DFT results

EAM (force field) gives Pt2Fe3 in P-3m1 an elastic stiffness coefficient c44 of 29.21 GPa, a VRH Poisson's ratio of 0.400, a longitudinal acoustic velocity (polycrystalline average) of 4.465 km/s, a transverse wave speed c_T in a polycrystalline solid of 1.820 km/s and a Debye temperature from elastic constants of 256.1 K.
GGA-PBEsol predicts that BiHgBaRb in F-43m has an elastic stiffness coefficient c44 of 16.95 GPa, a VRH Poisson's ratio of 0.246, a longitudinal acoustic velocity (polycrystalline average) of 2.424 km/s, a transverse wave speed c_T in a polycrystalline solid of 1.407 km/s and a Debye temperature from elastic constants of 139.4 K.
SevenNet-l3i5 (machine-learned potential) predicts that Er2NO in R-3m (remark: not the ground state) has an elastic stiffness coefficient c44 of 93.13 GPa, a VRH Poisson's ratio of 0.271, a longitudinal acoustic velocity (polycrystalline average) of 5.118 km/s, a transverse wave speed c_T in a polycrystalline solid of 2.869 km/s and a Debye temperature from elastic constants of 396.8 K.
MACE-MPA-0 (machine-learned potential) predicts that Zn2Ru4HfGe in P4/mmm has an elastic stiffness coefficient c44 of 88.83 GPa, a VRH Poisson's ratio of 0.306, a longitudinal acoustic velocity (polycrystalline average) of 5.198 km/s, a transverse wave speed c_T in a polycrystalline solid of 2.746 km/s and a Debye temperature from elastic constants of 373.1 K.
GGA-PBEsol predicts that B2 InLa has an elastic stiffness coefficient c44 of 41.08 GPa, a VRH Poisson's ratio of 0.321, a longitudinal acoustic velocity (polycrystalline average) of 3.421 km/s, a transverse wave speed c_T in a polycrystalline solid of 1.756 km/s and a Debye temperature from elastic constants of 189.4 K.
MACE-MPA-0 (machine-learned potential) gives MgTl2Cl2I2 in I4/mmm (at 1.5 GPa) an elastic stiffness coefficient c44 of 5.73 GPa, a VRH Poisson's ratio of 0.342, a longitudinal acoustic velocity (polycrystalline average) of 2.747 km/s, a transverse wave speed c_T in a polycrystalline solid of 1.345 km/s and a Debye temperature from elastic constants of 142.7 K.
MACE-MPA-0 (machine-learned potential) predicts that RuW2 in P-3m1 (on the lattice of V2Ru) has an elastic stiffness coefficient c44 of 110.2 GPa, a VRH Poisson's ratio of 0.385, a longitudinal acoustic velocity (polycrystalline average) of 6.022 km/s, a transverse wave speed c_T in a polycrystalline solid of 2.609 km/s and a Debye temperature from elastic constants of 368.0 K.
PET-OMat-S (machine-learned potential) predicts that Cr3ZrHf2N6 in P-62m has an elastic stiffness coefficient c44 of 156.1 GPa, a VRH Poisson's ratio of 0.280, a longitudinal acoustic velocity (polycrystalline average) of 7.217 km/s, a transverse wave speed c_T in a polycrystalline solid of 3.987 km/s and a Debye temperature from elastic constants of 615.8 K.
PET-OMAD-S (machine-learned potential) gives In2Ga2Sb3As in R3m an elastic stiffness coefficient c44 of 20.05 GPa, a VRH Poisson's ratio of 0.288, a theoretical Vickers hardness (H_v, empirical model) of 3.375 GPa, a longitudinal acoustic velocity (polycrystalline average) of 3.667 km/s, a transverse wave speed c_T in a polycrystalline solid of 2.001 km/s and a Debye temperature from elastic constants of 213.6 K.
MACE-MPA-0 (machine-learned potential) predicts that ordered Cd0.5Hg0.5Te in P4/mmm has an elastic stiffness coefficient c44 of 13.60 GPa, a VRH Poisson's ratio of 0.334, a longitudinal acoustic velocity (polycrystalline average) of 2.817 km/s, a transverse wave speed c_T in a polycrystalline solid of 1.408 km/s and a Debye temperature from elastic constants of 152.3 K.
PET-OMat-S (machine-learned potential) gives Cu4Zn2Ru in R3m an elastic stiffness coefficient c44 of 34.27 GPa, a VRH Poisson's ratio of 0.345, a longitudinal acoustic velocity (polycrystalline average) of 4.692 km/s, a transverse wave speed c_T in a polycrystalline solid of 2.281 km/s and a Debye temperature from elastic constants of 325.0 K.
PET-OMat-S (machine-learned potential) predicts that La6InPb2 in P-62m has an elastic stiffness coefficient c44 of 18.22 GPa, a VRH Poisson's ratio of 0.364, a longitudinal acoustic velocity (polycrystalline average) of 2.674 km/s, a transverse wave speed c_T in a polycrystalline solid of 1.235 km/s and a Debye temperature from elastic constants of 127.0 K.
PET-OMat-S (machine-learned potential) predicts that ZrGe2 in P6_222 has an elastic stiffness coefficient c44 of 52.22 GPa, a VRH Poisson's ratio of 0.238, a longitudinal acoustic velocity (polycrystalline average) of 5.213 km/s, a transverse wave speed c_T in a polycrystalline solid of 3.058 km/s and a Debye temperature from elastic constants of 382.0 K.
PET-OMat-S (machine-learned potential) gives AlW4GeC2 in P-6m2 an elastic stiffness coefficient c44 of 88.02 GPa, a VRH Poisson's ratio of 0.336, a longitudinal acoustic velocity (polycrystalline average) of 4.820 km/s, a transverse wave speed c_T in a polycrystalline solid of 2.395 km/s and a Debye temperature from elastic constants of 336.1 K.
GGA-PBEsol gives InCd2AgSe4 in I-42m an elastic stiffness coefficient c44 of 21.32 GPa, a VRH Poisson's ratio of 0.372, a longitudinal acoustic velocity (polycrystalline average) of 3.571 km/s, a transverse wave speed c_T in a polycrystalline solid of 1.612 km/s and a Debye temperature from elastic constants of 178.7 K.
SevenNet-l3i5 (machine-learned potential) predicts that ordered Ba0.25Ca0.75S in P4/mmm (on the lattice of BaSr3S4) has an elastic stiffness coefficient c44 of 21.71 GPa, a VRH Poisson's ratio of 0.223, a longitudinal acoustic velocity (polycrystalline average) of 4.605 km/s, a transverse wave speed c_T in a polycrystalline solid of 2.750 km/s and a Debye temperature from elastic constants of 293.4 K.
SevenNet-l3i5 (machine-learned potential) gives Hg3SnSTe3 in P3m1 an elastic stiffness coefficient c44 of 7.10 GPa, a VRH Poisson's ratio of 0.390, a longitudinal acoustic velocity (polycrystalline average) of 2.354 km/s, a transverse wave speed c_T in a polycrystalline solid of 0.999 km/s and a Debye temperature from elastic constants of 101.8 K.
PET-OMat-S (machine-learned potential) gives SnGa2Te in I-42d an elastic stiffness coefficient c44 of 24.19 GPa, a VRH Poisson's ratio of 0.271, a longitudinal acoustic velocity (polycrystalline average) of 3.453 km/s, a transverse wave speed c_T in a polycrystalline solid of 1.936 km/s and a Debye temperature from elastic constants of 203.3 K.
MACE-MPA-0 (machine-learned potential) predicts that In4CuNi2 in R-3m (on the lattice of Ni2CuSn4) has an elastic stiffness coefficient c44 of 33.14 GPa, a VRH Poisson's ratio of 0.350, a longitudinal acoustic velocity (polycrystalline average) of 3.640 km/s, a transverse wave speed c_T in a polycrystalline solid of 1.751 km/s and a Debye temperature from elastic constants of 218.2 K.
SevenNet-0 (machine-learned potential) predicts that Ti2MgHfP2 in I4mm has an elastic stiffness coefficient c44 of 25.03 GPa, a VRH Poisson's ratio of 0.382, a longitudinal acoustic velocity (polycrystalline average) of 4.936 km/s, a transverse wave speed c_T in a polycrystalline solid of 2.160 km/s and a Debye temperature from elastic constants of 287.8 K.
DFT-LDA predicts that In3CuP2Te2 in P-4m2 has an elastic stiffness coefficient c44 of 34.53 GPa, a VRH Poisson's ratio of 0.319, a longitudinal acoustic velocity (polycrystalline average) of 4.197 km/s, a transverse wave speed c_T in a polycrystalline solid of 2.163 km/s and a Debye temperature from elastic constants of 240.4 K.
GGA-PBEsol predicts that ZrRuCoAl in F-43m has an elastic stiffness coefficient c44 of 94.61 GPa, a VRH Poisson's ratio of 0.285, a longitudinal acoustic velocity (polycrystalline average) of 6.356 km/s, a transverse wave speed c_T in a polycrystalline solid of 3.486 km/s and a Debye temperature from elastic constants of 476.6 K.
PET-OMat-S (machine-learned potential) gives SrCuZnGe2 in I-4m2 an elastic stiffness coefficient c44 of 33.70 GPa, a VRH Poisson's ratio of 0.258, a longitudinal acoustic velocity (polycrystalline average) of 4.215 km/s, a transverse wave speed c_T in a polycrystalline solid of 2.409 km/s and a Debye temperature from elastic constants of 295.0 K.
PET-OMat-S (machine-learned potential) predicts that Re2Nb5 in R-3m has an elastic stiffness coefficient c44 of 90.65 GPa, a VRH Poisson's ratio of 0.340, a longitudinal acoustic velocity (polycrystalline average) of 5.339 km/s, a transverse wave speed c_T in a polycrystalline solid of 2.632 km/s and a Debye temperature from elastic constants of 340.7 K.